Simulation summary

Calculations on a neutral Y-site vacancy in YLuO<sub>3</sub> [R32] (30-atom simulation cell) with PBE yield a net spin moment of the cell of 2.999 μB and a largest spin moment on one atom of 0.603 μB.
With r2SCAN+D3(BJ), we obtain for the (11-20) facet of LiGaSe<sub>2</sub> [R3m] (film thickness 12.2 Å) an ionization energy of 5.85 eV.
With PBE, we obtain for the (10-10) surface of wurtzite InAs [P63mc] (15.1 Å film) a surface energy of 0.38 J/m2. In experiments on InAs (F-43m), the surface energy is 0.43 J/m² (single crystal, (110) face, indentation).
With vdW-DF-cx, we obtain for a 2D sheet of ordered W<sub>0.5</sub>Mo<sub>0.5</sub>Te<sub>1.25</sub>Se<sub>0.75</sub> (remark: doubtful: it includes the strain energy of another functional's geometry) an energy of mixing from WMoTe4 and WMoSe4 as such sheets of 12.63 meV/atom.